First-principles data

C on O's site with added F near the interface of amorphous SiO2 on amorphous InGaZnO4 (model 2), 3.7 Å into the amorphous InGaZnO4 from interface 1 / HISS (remark: one site in one model; one charge is only metastable; the glass itself may hold the carrier; includes a wider rearrangement of the stack; an unsure charge correction; the same calculation in HSE06 missed its lab check) / thermodynamic charge-state transition energy (+3/+1) measured from the valence band top of amorphous InGaZnO4 3.70 eV